CdZn5O6 [P3m1], -0.5% biaxial strain in the (0001) plane / PET-OMat-S (machine-learned potential) / volume 13.0 Å³ per atom
cesium palladium chloride Cs2PdCl6 [Fm-3m] / PBEsol / density 3.693 g/cm³ / mean distance to the nearest neighbour 2.602 Å / lattice constant a 10.17 Å / mean distance from the Cl site to its first shell of neighbours 2.316 Å [experiment: a = 10.16 Å (K2PtCl6 type)]
Ta3Ge5 [P4/mmm] / LDA / density of states within about 0.2 eV of the Fermi level 0.808 states/eV per atom
CoAg2Cu5 intermetallic [P3m1], -2.25% uniaxial deformation along [1-100] / LDA / density of states within about 0.2 eV of the Fermi level 0.542 states/eV per atom / spin polarisation near the Fermi level -41.57 % / largest spin moment on one atom 1.752 μB